When the initial uptake of bis(acetylacetonato)dicarbonylruthenium with no inhibitor on bare Cu(111) versus methylated amorphous SiO2 (a model of SiOCH), with 2.8 Si-CH3 and 1.4 OH per nm² (P_prec = 10 Pa) is calculated with transition-state theory on optB88-vdW//r²SCAN+rVV10 (no better than guessing on published processes) (remark: r2SCAN+rVV10 missed its lab check on sticking probabilities; first steps on ideal surfaces, not a film's selectivity; one patch of a glass that a learned potential made; the limits are for a further step that takes 1 s or no time; the slab may have a lower form; this approach missed its lab check on selectivity; uptake on Cu(111) may be too high), the lower limit of log_10[R_uptake(Cu(111))/R_uptake(SiOCH)] at 150 °C is 6.2, the lower limit of log_10[R_uptake(Cu(111))/R_uptake(SiOCH)] at 250 °C is 4.5, the lower limit of log_10[R_uptake(Cu(111))/R_uptake(SiOCH)] at 350 °C is 1.7, the upper bound of log_10(r_Cu(111)/r_SiOCH), r = uptake rate, at 150 °C is 8.9, the upper bound of log_10(r_Cu(111)/r_SiOCH), r = uptake rate, at 250 °C is 7.9 and the upper bound of log_10(r_Cu(111)/r_SiOCH), r = uptake rate, at 350 °C is 7.4.